{"compound": "Cr2Fe", "space_group": "No. 63", "method": "MEAM (force field)", "wavenumber of the lowest-lying optical phonon at the Brillouin zone centre (negative if imaginary) [cm^-1]": 118.3}